aminated monoclinic HfO2(001), with 3.8 bridging NH2 and 3.8 bridging OH per nm², surface Hf atom (bonded to 5 O and N, and to O of the adsorbate; 1.2 Å below the adsorbate-free surface's top heavy atom) beside reacted H2O (split into OH (on Hf) and H (on N)), coverage 0.95 per nm² | r2SCAN on r2SCAN+rVV10 geometries (remark: the surface is metastable, as it has a lower form; other products may be lower) | Bader atomic charge q(Hf) in the electronic ground state: 2.62 e | Hf Bader charge (core-hole state, incl. hole charge): 2.77 e
Hf$_{0.25}$Zr$_{0.75}$O$_{2}$ (Pca2₁) doped with Ti at 6.25% of the cation sublattice, stress-free, one quasi-random Zr23Hf7Ti2O64 cell, uniform polarization reversal with the polar and spacer layers swapping roles | r2SCAN+rVV10 (remark: not checked against measurements) | E$_{reversed}$ − E$_{initial}$ (dopants fixed in place): 0.6 meV per formula unit | half the switched polarization along c: 52.9 μC/cm2
SiC (F-43m), N on C's site at the C core of the 30° Shockley partial, Burgers vector 1/6⟨112⟩, line along ⟨110⟩, glide plane (111), core structure: glide set, with its core atoms paired along the line, one defect per 12.3 Å of line | r2SCAN meta-GGA (remark: this method missed its lab check in Si) | dislocation binding energy with the Fermi level at the middle of the band gap, positive if attractive, defect charge +1 in the bulk and 0 at the dislocation core: 1.23 eV | segregation energy to the dislocation for charge state +1, sign chosen so that positive means attraction: 0.39 eV
2×1-reconstructed Si$_{0.5}$Ge$_{0.5}$(100) surface, one F per dimer atom, etch step (*Si)2SiF2 + F(g) → (*Si)SiF3 + *Si• (F• breaking the Si-Si back bond; once the site has reacted with 1 F2), at a site where one Si atom starts bonded to F at 1.59, F at 1.59, Si at 2.34, Si at 2.35 Å, 1.22 nm² cell | HSE06-D3(BJ)//r2SCAN+rVV10 with a CCSD(T) cluster correction (remark: not checked against measurements; its electronic state is in doubt; one random arrangement of the alloy) | energy of reaction, separated reactants to product: -3.90 eV